DFT results

We ran DFT-r2SCAN on ThCoBi (F-43m) and found that its splitting of the top two valence bands is 0.00 eV.
When Sr2RhGa (R3m, No. 160) is calculated with r2SCAN+rVV10, the enthalpy of formation is -0.5 eV atom⁻¹.
When BaHCl3 (P21/c) is calculated with r2SCAN+rVV10, the nearest-neighbour H–Cl distance is 1.38 Å and the nearest-neighbour Ba–Cl distance is 3.03 Å.
We ran r2SCAN+rVV10 on Tl2AcScTe4 (P2/m) and found that its mean Bader charge on thallium atoms is 0.49 e, its mean Bader charge on scandium atoms is 1.71 e, its mean Bader charge on actinium atoms is 1.86 e and its mean Bader charge on tellurium atoms is -1.14 e.
When VWFe (P4/nmm, No. 129) is calculated with DFT-r2SCAN, the ratio of absorption cross-section to particle volume for a small sphere suspended in water at wavelengths of 400 to 700 nm is 8.7 μm²/μm³ and the ratio of absorption cross-section to particle volume for a small sphere suspended in water at wavelengths of 700 to 1350 nm is 4.0 μm²/μm³.
We ran DFT-r2SCAN on FrLiCO3 (P2_1/c, No. 14) and found that its E_hull is 0.0 meV atom⁻¹, its ρ_calc is 4.98 g/cm³ and its formation energy with SOC is -1.943 eV atom⁻¹.
We ran r2SCAN+U on NiPdO3 (R-3, No. 148) and found that its enthalpy of formation is -0.9 eV atom⁻¹.
When CsBiZnF6 (P-31c) is calculated with DFT-r2SCAN, the computed direct band gap with SOC is 4.55 eV.
We ran r2SCAN+U on Na3Ag3MnCl8 (R-3m, No. 166) and found that its mean combined spin moment of each Mn atom and the polarization it induces is 5 μ_B.
When Y2HfTaN4 (P2/m) is calculated with DFT-r2SCAN, the enthalpy of formation is -1.8 eV atom⁻¹.
We ran r2SCAN+rVV10 on Rb3HoAc2Te6 (C2/m, No. 12) and found that its splitting of the top two valence bands is 0.00 eV.
When LiTl2Np3O12 (R-3m, No. 166) is calculated with DFT-r2SCAN, the V/N is 17 Å³/atom.
When Rb2FeP2O6 (C2/m, No. 12) is calculated with r2SCAN+U, the V/N is 14 Å³/atom.
We ran DFT-r2SCAN on Sc3NiRh2Ga3 (P-62m, No. 189) and found that its unscreened Drude plasma energy is 3.63 eV, its minimum unscreened plasma energy over polarizations is 3.13 eV, its lowest plasmon frequency is 14.26 eV, its solar absorptance of an opaque sample is 40 %, its luminous transmittance of a 10 nm thick film is 24 % and its spectral width of the indefinite-permittivity range is 0.00 eV.
We ran r2SCAN+rVV10 on C12H12CoN4O4 (C2/c, No. 15) and found that its E_hull is 162 meV atom⁻¹, its cohesive energy is 5.06 eV atom⁻¹ and its ρ_calc is 1.78 g/cm³.
When Sr2GeO4 (Ama2, No. 40) is calculated with DFT-r2SCAN, the shear modulus is 35.0 GPa, the E-modulus is 91.4 GPa, the Poisson ratio is 0.30, the ρ_calc is 4.77 g/cm³, the B is 75.1 GPa and the universal anisotropic index is 0.86.
We ran r2SCAN+rVV10 on NaP2Po (P2_1/m, No. 11) and found that its mean Bader basin volume V_Bader of Na is 10.7 Å3, its mean Bader basin volume V_Bader of P is 22.7 Å3 and its mean Bader basin volume V_Bader of Po is 48.3 Å3.
We ran DFT-r2SCAN on Ba5Sr2In5 (R-3m) and found that its real part of the relative permittivity at 633 nm is -6.2 and its imaginary permittivity ε″ at 633 nm is 11.
When KNaSeO3 (P-3m1) is calculated with DFT-r2SCAN, the mn* parallel to the (001) plane is 1.2 m₀ and the electron effective mass me* along the c direction is 1.4 m₀.
When La4Cu2O (I4/mmm, No. 139) is calculated with DFT-r2SCAN, the nearest-neighbour La–O distance is 2.50 Å and the nearest-neighbour La–Cu distance is 2.75 Å.
When LiPuRuRh (F-43m, No. 216) is calculated with DFT-r2SCAN, the mean Bader basin volume V_Bader of Li is 3.1 Å3, the mean Bader basin volume V_Bader of Pu is 18.6 Å3, the mean Bader basin volume V_Bader of Ru is 20.6 Å3 and the mean Bader basin volume V_Bader of Rh is 20.5 Å3.
We ran r2SCAN + spin-orbit coupling on CsRb2BP2 (C2/c, No. 15) and found that its spin-orbit-induced spin splitting in the valence band is 0.00 meV, its valence-band spin-splitting coefficient α is 0.00 eV Å, its CB spin splitting is 0.00 meV and its coefficient α of the linear-in-k spin splitting in the conduction band is 0.00 eV Å.
We ran DFT-r2SCAN on LaPt2Al2 (I4/mmm, No. 139) and found that its Drude plasma energy ħΩ_p is 5.69 eV, its √⟨v_F²⟩ is 6.20 ×10⁵ m/s, its interconnect figure of merit ρλ is 9.91 ×10⁻¹⁶ Ω m², its smallest principal plasma frequency is 3.97 eV, its ωp,max is 6.38 eV and its figure of merit ρλ along the optimal transport axis is 7.84 ×10⁻¹⁶ Ω m².
When Cd2P6O17 (P2_1/c, No. 14) is calculated with DFT-r2SCAN, the electron effective mass m* is 0.56 m₀.